luzonite Ga3AlAs4 in P-43m, +2.4% biaxial strain in the (001) plane
functional: HSE06+D3(BJ)-ATM
calculated band-gap energy: 1.3 eV
experiment: Ga0.75Al0.25As (alloy, F-43m): band gap 1.81 eV (film, 300 K, direct, reflectivity)

monoclinic Pb2ZrSnO6 in Cm, (001) plane strained biaxially by +2.4%
functional: DFT (PBEsol)
calculated band-gap energy: 2.4 eV

orthorhombic ordered Ba0.5Sr0.5TiO3 in Amm2
functional: DFT (r2SCAN)
calculated band-gap energy: 2.4 eV
experiment: Ba0.5Sr0.5TiO3 (alloy, Pm-3m): optical gap 3.2 eV (film, spin-coated at 8000 rpm on Si(100), annealed 850 C, reflectance Tauc plot)

MoReS4, 2D sheet
functional: DFT (PBE)
calculated band-gap energy: 0.0 eV

rutile HfO2 in P4_2/mnm
functional: hybrid DFT (HSE06)
calculated band-gap energy: 5.6 eV
experiment: HfO2 (phase not stated): band gap 5.8 eV

monoclinic TiWO5 in C2, with the lattice vectors of HfWO5
functional: hybrid DFT (HSE06)
calculated band-gap energy: 3.0 eV

PdNi6CuIn4 in Pmm2
functional: DFT (r2SCAN)
calculated band-gap energy: 0.0 eV

WReS3Se, 2D sheet, in-plane uniaxial ε = +3%, ⊥ shortest lattice translation
functional: DFT (PBE)
calculated band-gap energy: 0.0 eV